Computed values

r²SCAN+DMFT at 600 K with a fixed double counting, paramagnetic, with an assumed rate for phonons gives Ni3Fe4 (space group P-1) an electrical resistivity at 600 K from dynamical mean-field theory of 76 μΩ-cm and a S(600 K) from paramagnetic DMFT of 0.0 μV K⁻¹.

r²SCAN+DMFT at 600 K with a fixed double counting, paramagnetic, with an assumed rate for phonons gives TiCo2Si (space group Fm-3m) (remark: with mostly assumed scattering) an electrical resistivity at 600 K from dynamical mean-field theory of 104 μΩ-cm.

r²SCAN+DMFT at 600 K with a fixed double counting, paramagnetic, with an assumed rate for phonons gives CoHfGe (space group P-62m) (remark: with mostly assumed scattering) an electrical resistivity at 600 K from dynamical mean-field theory of 116 μΩ-cm.

r²SCAN+DMFT at 600 K, paramagnetic, with an assumed rate for phonons predicts that PtNiO2 (space group R-3m) (remark: with mostly assumed scattering) has an electrical resistivity at 600 K from dynamical mean-field theory of 23 μΩ-cm.

r²SCAN+DMFT at 600 K with a fixed double counting, paramagnetic, with an assumed rate for phonons predicts that Ga2Co3Mn3 (space group Pmmm) has an electrical resistivity at 600 K from dynamical mean-field theory of 124.3 μΩ-cm and a S(600 K) from paramagnetic DMFT of 7 μV K⁻¹.

r²SCAN+DMFT at 600 K with a fixed double counting, paramagnetic, with an assumed rate for phonons predicts that MnCo3Ge2 (space group P-3m1) (double counting: fixed, bands: r2scan, kelvin: 600) has an electrical resistivity at 600 K from dynamical mean-field theory of 133 μΩ-cm and a thermopower at 600 K from DMFT of -39.7 μV K⁻¹.

r²SCAN+DMFT at 600 K with a fixed double counting, paramagnetic, with an assumed rate for phonons gives Ni2Co3Y (space group P6/mmm) (remark: with mostly assumed scattering) an electrical resistivity at 600 K from dynamical mean-field theory of 52 μΩ-cm.

r²SCAN+DMFT at 600 K with a fixed double counting, paramagnetic, with an assumed rate for phonons predicts that Ga2Mn5Si (space group I4/mmm) has an electrical resistivity at 600 K from dynamical mean-field theory of 152 μΩ-cm and a thermopower at 600 K from DMFT of 0.5 μV K⁻¹.

r²SCAN+DMFT at 600 K with a fixed double counting, paramagnetic, with an assumed rate for phonons predicts that Ir2Zr3Dy (space group Pmc21) (remark: with mostly assumed scattering) has an electrical resistivity at 600 K from dynamical mean-field theory of 75 μΩ-cm and a thermopower at 600 K from DMFT of -6 μV K⁻¹.

r²SCAN+DMFT at 600 K with a fixed double counting, paramagnetic, with an assumed rate for phonons gives Co3Mn4 (space group R-3) an electrical resistivity at 600 K from dynamical mean-field theory of 106.1 μΩ-cm and a S(600 K) from paramagnetic DMFT of 12 μV K⁻¹.

r²SCAN+DMFT at 600 K with a fixed double counting, paramagnetic, with an assumed rate for phonons predicts that hexagonal Mn3Ge (space group P63/mmc) has an electrical resistivity at 600 K from dynamical mean-field theory of 175 μΩ-cm and a thermopower at 600 K from DMFT of 4.3 μV K⁻¹.

PBEsol+DMFT at 600 K, paramagnetic, with an assumed rate for phonons predicts that Mn2Nd2BaO7 (space group I4/mmm) has an electrical resistivity at 600 K from dynamical mean-field theory of 944 μΩ-cm and a thermopower at 600 K from DMFT of -7.9 μV K⁻¹.

r²SCAN+DMFT at 600 K with a fixed double counting, paramagnetic, with an assumed rate for phonons gives Ga3Co7 (space group C2/m) an electrical resistivity at 600 K from dynamical mean-field theory of 139 μΩ-cm.

r²SCAN+DMFT at 600 K with a fixed double counting, paramagnetic, with an assumed rate for phonons predicts that Ga2NiCo (space group P4/mmm) (remark: with mostly assumed scattering) has an electrical resistivity at 600 K from dynamical mean-field theory of 31 μΩ-cm.

r²SCAN+DMFT at 600 K with a fixed double counting, paramagnetic, with an assumed rate for phonons gives MnHfAs (space group Pnma) an electrical resistivity at 600 K from dynamical mean-field theory of 223 μΩ-cm and a thermopower at 600 K from DMFT of 5.3 μV K⁻¹.

r²SCAN+DMFT at 600 K with a fixed double counting, paramagnetic, with an assumed rate for phonons predicts that brezinaite (Cr3S4) has an electrical resistivity at 600 K from dynamical mean-field theory of 514 μΩ-cm and a thermopower at 600 K from DMFT of -17.4 μV K⁻¹.